Calculated properties

[r²SCAN+rVV10//rev-vdW-DF2] CH₃NCH₂ adsorbed on tetragonal MoSi₂(110) with mixed Mo/Si termination (remark: the same calculation in rev-vdW-DF2 missed its lab check): surface binding energy of the adsorbate, E_b (negative if bound) = -2.36 eV, formation energy (gas-phase references: CH₄, NH₃, H₂) = 1.14 eV
[r²SCAN+rVV10] HI adsorbed on fluorinated monoclinic HfO2(-111), with 18.3 F per nm², coverage 0.76 per nm², intact (remark: not checked against measurements; the surface is metastable, as it has a lower form; a bond of the surface opens): adsorption energy, negative when adsorption is favourable = -0.39 eV
[RPBE//rev-vdW-DF2] CH₃CH₂CH₂CH₃/RuAl(100) (Al-terminated) (remark: the same calculation in rev-vdW-DF2 missed its lab check): surface binding energy of the adsorbate, E_b (negative if bound) = 0.15 eV, E_f (vs. CH₄(g), H₂(g)) = 2.54 eV
[RPBE-D3//r²SCAN+rVV10] tBuNH2 adsorbed on α-cristobalite SiO2(101) with 4.9 single silanols per nm², 0.61 intact molecules per nm² (remark: the same calculation in r2SCAN+rVV10 missed its lab check): adsorption energy, negative when adsorption is favourable = -0.94 eV
[r²SCAN+rVV10] trisilylamine adsorbed on bare α-Al2O3(0001), 0.73 intact molecules per nm² (remark: not checked against measurements; at best metastable, as a reacted form is lower in r2SCAN+rVV10): adsorption energy, negative when adsorption is favourable = -2.04 eV
[RPA+rSE@PBEsol//r²SCAN+rVV10] HCl adsorbed on the chlorine-terminated Si₀.₅Ge₀.₅(100) surface with a (2×1) dimer reconstruction and a single Cl on each dimer atom, 0.82 intact molecules per nm² (remark: not checked against measurements; one random arrangement of the alloy): adsorption energy, negative when adsorption is favourable = -0.16 eV
[r²SCAN+rVV10] iPrOH adsorbed on Ru(0001), with a full layer of H in fcc hollows, 0.99 intact molecules per nm² (remark: not checked against measurements): adsorption energy, negative when adsorption is favourable = -0.43 eV
[RPBE//rev-vdW-DF2] AlH₂(CH₃O)/Al₃Ta(110) (Al-terminated) (remark: the same calculation in rev-vdW-DF2 missed its lab check): surface binding energy of the adsorbate, E_b (negative if bound) = -1.84 eV, ΔE_f [Al(s), CH₄(g), H₂O(g), H₂(g) reference] = -0.40 eV
[ωB97M-V//r²SCAN+rVV10] GaEt3 adsorbed on bare Si(100), with buckled dimers (p(2×2)), coverage 0.85 per nm², intact (remark: the same calculation in r2SCAN+rVV10 missed its lab check; at best metastable, as a reacted form is lower in r2SCAN+rVV10): adsorption energy, negative when adsorption is favourable = -1.33 eV
[HSE06-D3//r²SCAN+rVV10] Hf(NEtMe)4 adsorbed on hydroxylated monoclinic ZrO2(-111), with 4.5 bridging OH per nm², 0.75 intact molecules per nm² (remark: not checked against measurements; at best metastable, as a reacted form is lower in r2SCAN+rVV10; a bond of the surface opens): adsorption energy, negative when adsorption is favourable = -2.45 eV
[ωB97M-V//r²SCAN+rVV10] atomic F adsorbed on bare anatase TiO2(101), surface coverage 0.86 /nm² (remark: not checked against measurements): adsorption energy, negative when adsorption is favourable = -1.60 eV, energy of adsorption from half an isolated F₂ molecule = -0.78 eV
[rev-vdW-DF2] PhEt adsorbed on Mo(321), PhEt: ethylbenzene (remark: this method missed its lab check): surface binding energy of the adsorbate, E_b (negative if bound) = -2.62 eV, E_f (vs. CH₄(g), H₂(g)) = 4.88 eV
[vdW-DF2] BuNH2 adsorbed on bare Co(0001), 1.19 intact molecules per nm² (remark: the same calculation in r2SCAN+rVV10 missed its lab check): adsorption energy, negative when adsorption is favourable = -0.92 eV
[optB88-vdW//rev-vdW-DF2] Al(CH₃)₂F adsorbate on Rh(111) (remark: the same calculation in rev-vdW-DF2 missed its lab check; some starts fell apart, so it may be short-lived): surface binding energy of the adsorbate, E_b (negative if bound) = -1.88 eV, ΔE_f [Al(s), CH₄(g), HF(g), H₂(g) reference] = -2.21 eV
[ωB97M-V//r²SCAN+rVV10] SiMe3(NHSiMe3) adsorbed on Ge(100)-(2×1), with one H on each dimer atom, 0.78 intact molecules per nm² (remark: not checked against measurements): adsorption energy, negative when adsorption is favourable = -0.65 eV
[rev-vdW-DF2] MeSH adsorbed on bare Ir(111), 0.98 intact molecules per nm² (remark: the same calculation in r2SCAN+rVV10 missed its lab check): adsorption energy, negative when adsorption is favourable = -1.42 eV